Computed values

According to B3LYP-D4/C-PCM with 12 explicit outer waters, [Ga(CHO2)(H2O)5]2+ in water (octahedral, singlet, ligand bound by 1 carboxyl O; ligand, in any protonation state: formate) has an average Ga–O(carboxyl) bond length of 2.001 Å, a mean gallium–oxygen distance for inner-sphere water ligands of 2.006 Å, a hydrogen-bond number NHB (donor: solute, acceptor: outer waters) of 9 and a number of hydrogen bonds donated to the solute by outer-shell water molecules of 3.